Computed values

33R-silicon carbide by DFT-r2SCAN => position of the strongest infrared absorption band 800 cm^-1, integrated molar absorption coefficient of the strongest IR band 1684 km/mol, total IR intensity 2587 km/mol, wavenumber of the highest-lying longitudinal polar phonon 978 cm^-1; vs experimental value: SiC (cubic, F-43m): zone-centre LO phonon 972 cm⁻¹
intermetallic Sr3Al2Sn2 [Immm] by PBEsol + spin-orbit coupling => phonon energy ħω below which 50% of the resistivity ρ(77 K) arises 11 meV